Calculated properties

When As on the Al site (As_{Al}) in α-aluminium oxide [R-3c] (charge +1, spin 1/2, about C3 symmetry, nucleus: O with 4 Al at 1.86 to 1.98 Å, 4.17 Å from the atom with the most spin, mean of 3 alike) is calculated with HSE06 (remark: this charge is never the stable one), the ¹⁷O HFC principal value Aii (lowest in magnitude) is -3.33 MHz, the intermediate-magnitude principal value of the ¹⁷O hyperfine tensor is -3.39 MHz, the ¹⁷O A-tensor eigenvalue of largest magnitude is -6.61 MHz and the A_iso^core(¹⁷O) is 0.73 MHz.
We ran transition-state theory on ωB97M-V//r²SCAN+rVV10 on H2 adsorbed on AlN(0001), with NH2 on three in four of the top Al atoms and NH3 on the rest, carrying the product of Ru(tmm)(CO)3 → Ru(tmm)(CO)2* + CO (1.00 nm² cell) (remark: not checked against measurements; the polar slab has an unscreened field; the precursor's own reaction is doubtful) and found that its Arrhenius activation energy for molecular desorption (250 °C) is 0.00 eV, its log10 of the first-order rate constant for molecular desorption in s⁻¹ at 150 °C is 12.2, its log10 of the first-order rate constant for molecular desorption in s⁻¹ at 250 °C is 12.2, its log10 of the first-order rate constant for molecular desorption in s⁻¹ at 350 °C is 12.2 and its log10 of the first-order rate constant for molecular desorption in s⁻¹ at 450 °C is 12.2.
We ran r2SCAN on a Zn atom (bonded to 4 O; 2.98 Å from the defect) at interstitial H (charge -1; as a hydroxyl; nearest metals Ga at 2.6 Å, In at 2.7 Å, In at 2.7 Å, In at 2.9 Å and Zn at 3.0 Å) in a-InGaZnO4 at a low density of 5.24 g/cm³ (remark: not checked against measurements; a learned potential made the glass; metals trap two of the electrons, and in HSE06 such forms are almost never as stable as charge +1; includes a lasting rearrangement of the glass; without the cell's charged background, about 0.2 eV higher per unit of positive charge; with the core hole its sign may differ) and found that its initial-state chemical shift of the Zn 1s binding energy from its mean in the defect-free film is 0.08 eV and its initial-state zinc 1s core-electron binding energy minus that of the same atom without the defect is 0.04 eV.
When ZrO2 in the tetragonal P42/nmc phase with 12.5% cerium substitution on the cation sublattice (Zr28Ce4O64 SQS supercell, one configuration, matched to the polar phase's (001) plane at +2% biaxial strain, own lowest-energy orientation) is calculated with r²SCAN+rVV10 (remark: the tetragonal cell is distorted, and is tetragonal only on average), the unit-cell volume per cation site is 36.14 Å³ and the (σxx + σyy)/2 with z along the plane normal, tensile positive is 1.5 GPa.
We ran HSE06 on an O vacancy near the interface of SiO2 on the polar faces of 4H-SiC (2.5 Å into the amorphous SiO2 from interface 2, the C face, (000-1), of 4H-SiC against SiO2, at a site bonded to 2 Si) (remark: one site in one model) and found that its net magnetic moment (spin only) in charge state -1 is 1 μ_B, its shortest Si–Si internuclear distance across the vacancy with defect charge q = -1 is 2.69 angstrom and its largest atomic Hirshfeld spin population, on Si, charge state -1 is 0.30 μ_B.
We ran HSE06 (partly with r²SCAN force constants) + T-matrix and Boltzmann transport on Mn on the Ga site (Mn_{Ga}) in gallium(III) nitride (defect conc. 1E20/cm³, zero charge, 4 unpaired e⁻, directional avg.) (remark: the same calculation in r2SCAN missed its lab check; leaves out scattering by the defect's spin or reorientation; from a small supercell, whose images affect the defect strongly) and found that its κL (300 K, defect mass perturbation only) is 220 W m-1 K-1 and its phonon thermal conductivity at 300 K with defect-induced force-constant changes but no mass difference is 95.6 W m-1 K-1.
When the reaction Sc(C2H5)Br2* + H* → ScBr2* + C2H6* on Al/Sc-terminated Al3Sc(111) is calculated with r²SCAN+rVV10//rev-vdW-DF2 (remark: this method puts whole depositions too far uphill), the reaction energy for separately adsorbed reactants and products is 0.06 eV.
When the F-decorated interface (7.8 F/nm²) between two B20 CoSi(001) crystals (from bottom to top, no twist between close-packed directions) is calculated with r²SCAN + Landauer transport (remark: this method missed its lab check on sharp joins of pure metals; an idealized interface; sensitive to the cell, as the crystal has few channels), the areal resistance is 116 fΩ m², the mean reflection coefficient for electrons is 88.4 % and the Landauer G/A is 0.007617 ×10¹⁵ S/m².
We ran r²SCAN with semicore states on an O atom (bonded to 4 In at 2.06 to 2.26 Å) in amorphous In-Ga oxide (In:Ga = 3:1) (defect-free, quenched sample 2) (remark: such values missed their lab check; a learned potential made the glass) and found that its nuclear quadrupole coupling constant C_Q of ¹⁷O is -2.69 MHz.
When monoclinic P21/c ZrO2 with 6.25% cation-site Dy doping and 1.56% of O sites vacant for charge compensation (fully relaxed, single Zr30Dy2O63 SQS) is calculated with r2SCAN (remark: not checked against measurements), the smallest of the three pseudocubic lattice parameters is 5.188 angstrom, the median of the three pseudocubic lattice parameters is 5.231 angstrom and the pseudocubic long-axis length is 5.356 angstrom.
When As-doped Si3Ge (P-4m2, 0.694% of Si sites substituted, 2.5×10²⁰ cm⁻³) (ordered alloy, periodic array of neutral dopants, site beside 2 Si and 2 Ge, at the undoped r2SCAN lattice, site symmetry mm2, no spin-orbit coupling) is calculated with TASK on r²SCAN geometries (remark: not checked against measurements; another form is close in energy, and other methods may prefer it), the number of delocalised electrons contributed per dopant is 1.
When the reaction Hf(OtBu)4 → Hf(OtBu)3* + OtBu* (Hf(OtBu)4 = tetrakis(tert-butoxo)hafnium) at a full inhibitor layer of butylphosphonic acid (bound by BuPO3H2 → PC4H10O3* + ½ H2; 5.4 per nm²), less one molecule per cell, on bare Cu(111) (1.48 nm² cell) is calculated with rev-vdW-DF2//r²SCAN+rVV10 (remark: not checked against measurements; a surface atom is drawn up, over an unknown barrier; from a constrained structure, not a true saddle; the inhibitors move aside, over an unknown barrier; the reference layer relaxed to a lower form), the ΔETS (vs. separated reactants) is 2.99 eV, the surface reaction barrier starting from the adsorbed state is 3.65 eV and the TS energy on the inhibited surface relative to that on the uninhibited surface, each at its best site is 3.34 eV.
We ran HSE06 on r²SCAN geometries on an O atom (bonded to 2 Ga and 1 Zn; 3.16 Å from the defect) at an O vacancy holding one H (charge -1; as H on metal; the missing O was bonded to 1 In, 1 Ga and 2 Zn; nearest metals Zn at 1.4 Å, Ga at 1.6 Å, Zn at 2.3 Å, In at 2.4 Å and Ga at 3.4 Å) in amorphous In-Ga-Zn oxide (In:Ga:Zn = 1:3:2) (remark: such values missed their lab check; a learned potential made the glass; it may ionize in a larger cell; metals trap two of the electrons, and in HSE06 such forms are almost never as stable as charge +1) and found that its nuclear quadrupole coupling constant C_Q of ¹⁷O is 4.63 MHz.
We ran RPBE//rev-vdW-DF2 on conversion of the ring species cyclo[C(CHCH)CHCHCHCH]* to cyclo[C(CHC)CHCHCHCH]* with release of H* onto Mo(110) (remark: not checked against measurements) and found that its reaction energy for separately adsorbed reactants and products is -0.24 eV.
We ran RPBE on diffusion of the interstitial N along the Σ3 (111)[1-10] symmetric tilt grain boundary in CsCl-type RuAl (remark: not checked against measurements) and found that its E_segr vs the same defect in bulk RuAl (<0 = bound) is 0.16 eV.
When aqueous [FeCl(H2O)5]²⁺ (octahedral, sextet) is calculated with ωB97M-V/SMD//B3LYP-D4 with no outer waters, the Fe–Cl Wiberg bond index is 0.66, the smallest Fe–O(water) Wiberg bond index (WBI) is 0.19 and the largest Fe–O(water) Wiberg bond index is 0.24.
When F atom loss from gas-phase OsF4⁻ to give OsF3⁻ is calculated with ωB97M-V//ωB97X-D3(BJ) (remark: not checked against measurements), the dissociation energy (T = 0 K) is 5.67 eV.
When polar orthorhombic Pca2₁ HfO2 with Y on an Hf site paired with a vacant O site at the 180° domain wall on (010) (with the tetragonal pattern reversed and the polar layers in register, which is locally Pbca, charge +1, defect at (0, 0, 0) and (0.25, -0.25, 0.25) of the non-polar parent's cell, 3-fold O site, one defect per 53 Å² of wall, wall moving with oxygen staying in its cation tetrahedron) is calculated with r²SCAN on r²SCAN+rVV10 geometries (remark: not checked against measurements; a lower path may be missing; uncorrected for its images' field, which can attract the wall), the barrier to the wall stepping through the defect in the more favourable direction is 0.516 eV, the activation energy of the single wall step that crosses the defect, taken in the harder direction is 0.547 eV, the overall energy barrier for the domain wall to pass the defect, easier direction is 2.106 eV and the overall barrier to wall passage through the defect, higher-barrier direction is 2.332 eV.
When the reaction imidazole → N2C3H3* + H* (by N-H scission) on amorphous HfO2 with 6.7 OH per nm² (1.19 nm² cell) is calculated with rev-vdW-DF2//r²SCAN+rVV10 (remark: r2SCAN+rVV10 missed its lab check on barriers; one patch of a glass that a learned potential made), the surface reaction barrier starting from the adsorbed state is 0.70 eV and the ΔETS (vs. separated reactants) is -0.64 eV.
We ran transition-state theory on RPBE with r²SCAN+rVV10's prefactor on a single Mo adatom on Ru(0001) under 1.5% of biaxial tension (remark: not checked against measurements) and found that its hopping rate per path in the easiest direction at 25 °C is 1600 s⁻¹, its hopping rate per path in the easiest direction at 100 °C is 120000 s⁻¹, its hopping rate per path in the easiest direction at 250 °C is 1.5e+07 s⁻¹ and its hopping rate per path in the easiest direction at 400 °C is 2.3e+08 s⁻¹.
When Ni on the Mg site (Ni_{Mg}) in magnesia (charge state 0, 2 unpaired spins, defect concentration 1e20 cm⁻³) is calculated with PBEsol (partly with r²SCAN force constants) + T-matrix and Boltzmann transport (remark: the same calculation in r2SCAN missed its lab check; leaves out scattering by the defect's spin or reorientation), the κL at 200 K is 68.3 W m-1 K-1, the κL at 400 K is 34.1 W m-1 K-1 and the κL at 600 K is 21.9 W m-1 K-1.
We ran r2SCAN on Ni at the Cu(111)/TaN(0001) coincidence interface with Ta-terminated WC-type TaN (solute coverage 1 atom per 0.66 nm², 4:3 coincidence cell, 30° rotation, TaN strained -0.6% and -0.6%) (remark: this method missed its lab check; an idealized interface, with no sites tried inside the TaN; the host has moments that may be an artifact; the conductor would break within itself first) and found that its Rice-Wang change in cleavage work per impurity atom (negative when embrittling), impurity left on the TaN side of the cleaved interface is 0.02 eV and its W_sep(segregated) − W_sep(clean) per unit area, solute on the TaN fracture surface is 0.00 J m⁻².
We ran ωB97X-D3(BJ) on gaseous NbCl5(OH2)⁺ (doublet, cation of: aquapentachloroniobium) and found that its largest Cl–Nb–O bond angle is 175 °.
We ran ωB97M-V//ωB97X-D3(BJ) on the CH3OCF2⁺ + F dissociation pathway of isolated CF3OCH3⁺ (parent molecule: methyl trifluoromethyl ether) (remark: not checked against measurements) and found that its dissociation energy (T = 0 K) is 1.28 eV.
When the reaction Cu(hfac)2(g) + 8/3 Al(CH3)3(g) → CuAl2(s) + 2/3 Al(hfac)(CH3)2(g) + 4/3 CF2CCHCCF(g) + 8/3 CO(g) + 4 CH4(g) + 4 HF(g) (hfac: hexafluoroacetylacetonate) is calculated with RPBE//rev-vdW-DF2 (remark: this method missed its lab check, putting depositions too far uphill), the electronic energy of reaction is 2.54 eV, the reaction Gibbs energy at 200 °C with all gaseous species at partial pressures of 1 bar is -3.89 eV, the reaction Gibbs energy at 300 °C with all gaseous species at partial pressures of 1 bar is -5.14 eV and the reaction Gibbs energy at 400 °C with all gaseous species at partial pressures of 1 bar is -6.38 eV.
We ran rev-vdW-DF2 on Cu_5 on the (101) face of α-cristobalite SiO2, single silanol number 4.9 OH/nm² (lowest-energy structure found, unreacted with the surface) (remark: the same calculation in r2SCAN+rVV10 missed its lab check; may include a change of the surface itself; the flat form isn't level) and found that its energy per atom to break the cluster up completely into isolated adatoms on the surface is 1.45 eV, its E_detach (one atom to an isolated adatom) is 1.68 eV, its energy per atom above the bulk-metal reference is 1.68 eV, its average binding energy per atom of the supported cluster, free-atom reference (positive = bound) is 1.92 eV and its ΔE of fission into supported clusters of size 3 and 2 is 1.41 eV.
When interstitial Ti inside the layer in free-standing monolayer 2H-WS2 is calculated with r²SCAN+rVV10 with spin–orbit coupling (remark: the same atoms are lower as another defect; such values missed their lab check), the E(0/+1) - E_VBM is 0.01 eV, the E_CBM - E(0/+1) is 1.70 eV, the vacuum-aligned ε(+1/0) is -5.71 eV, the E(-1/0) - E_VBM is 1.31 eV, the E_CBM - E(-1/0) is 0.41 eV and the vacuum-aligned ε(0/-1) is -4.42 eV.
We ran RPBE on rescaled rev-vdW-DF2 geometries on nitrogen outdiffusion at the tantalum (110) surface (nitrogen at 1.6 atoms/nm², resurfacing from the most favorable site at most 2.15 Å deep to the most favorable surface site) and found that its ZPE-uncorrected overall barrier is 0.70 eV.
When V_O with NH added, near the amorphous Al2O3/amorphous InGaZn4O7 interface (0.1 Å from interface 1 on the amorphous Al2O3 side) is calculated with HSE06 (remark: one site in one model; a nearby site is lower; a lower state of another sort isn't counted; a lower structure may be missing; includes a wider rearrangement of the stack; not checked against measurements), the free-radical NH binding energy (positive for binding), total charge +2 unchanged is 2.81 eV, the binding energy with respect to a gas-phase NH radical (positive when bound) for EF at the valence band edge of amorphous InGaZn4O7 is 2.81 eV and the E_bind relative to a free NH radical (EF = EV + Eg/2 in amorphous InGaZn4O7, positive if exothermic) is 2.81 eV.
When one Ar atom in amorphous SiOCN (hydrogen content 11 at.%, cell composition Si40O40N18C10H14) (in the ring of 7 Si, 2 N and 5 O forming one cell's limiting constriction, whose centre lies 1.81 Å from the nearest atom of the undistorted network, shortest contact 2.50 Å for Ar···O) is calculated with PBE0-D3(BJ) on r²SCAN+rVV10 geometries (remark: not checked against measurements; the glass is a bond-switching model), the bottleneck energy of the easiest permeation path through the glass, relative to the permeant in vacuum is 2.65 eV and the overall diffusion barrier along the optimal minimum-energy path (MEP) through the glass, referenced to the lowest-energy site is 2.93 eV.
We ran r2SCAN on an O vacancy holding one H in amorphous Ga-Zn oxide (Ga:Zn = 1:1) (charge -1, with H bonded to Zn at 1.62 Å, Zn at 1.73 Å, and 2.57 Å from the nearest O) (remark: a learned potential made the glass; this method's wavenumbers just missed their lab check) and found that its ω_max of H (harmonic) is 1778 cm⁻¹ and its q_Bader(H) is -0.44 e.
When a 180° ferroelectric domain wall lying in the (11-20) plane of wurtzite Al0.917La0.083N (armchair IDB, one random alloy configuration, 240 sites) is calculated with r²SCAN+rVV10, the mean bond length dav of Al away from the domain wall is 1.907 angstrom, the mean bond length dav of La away from the domain wall is 2.326 angstrom, the mean bond length dav of Al in the domain-wall layer is 1.899 angstrom and the mean bond length dav of La in the domain-wall layer is 2.336 angstrom.